Simulation summary

- indium gallium zinc oxide (space group R3m, No. 160), Ir substituting for In: r2SCAN meta-GGA (remark: the spin is unsure) μ_Ir in the PAW sphere at defect charge state q = +1 0.72 μ_B